BiTbO3 (R3c) by a thermal average over PBEsol's bands (fitted to HSE06's) -> n-type conductivity effective mass from HSE06 bands 0.723 m₀
wurtzite silver iodide by a thermal average over PBEsol's bands (fitted to HSE06's, with spin-orbit coupling) -> n-type conductivity effective mass from HSE06 bands 0.221 m₀, hole conductivity effective mass (HSE06 bands) 0.869 m₀